DFT results

At the PBEsol at r2SCAN's lattice level, La on Hf's site next to interstitial H in HfO2 (space group Pca21) (charge -2, C1 symmetry, local vibrational mode: the 3rd highest of 3) shows a vibrational frequency in the harmonic approximation of 1114 cm-1. At the PBEsol (partly with r2SCAN force constants) + T-matrix level, Pt on Zn's site in wurtzite ZnO (space group P63mc) (neutral, 2 unpaired electrons, Pt relaxed off the site) (remark: not checked against measurements; leaves out scattering by the defect's spin or reorientation; sensitive to a small gap between the defect's levels) shows a lowest frequency of resonant phonon scattering, identified from phase shifts, sharp or broad of 0.97 THz.